Simulation summary

DD-r2SCANH run on chalcopyrite CuBSe2 (I-42d), point defect Hf_Cu, 1 out of 8 (remark: doubtful: the moment doesn't fit the electron count, so bands are partly filled on this k-mesh) finished: calculated largest gap near E_F = 1.120 eV, calculated energy separation between the highest filled and lowest empty states = 0.000 eV, M_tot per cell = 1.25 Bohr magnetons, maximum site-projected spin moment = 0.659 Bohr magnetons
DD-RSH-CAM+SOC run on KGeO6I (P312), point defect V_O⁰, supercell of 27 atoms finished: calculated largest gap near E_F = 5.926 eV, calculated energy separation between the highest filled and lowest empty states = 5.926 eV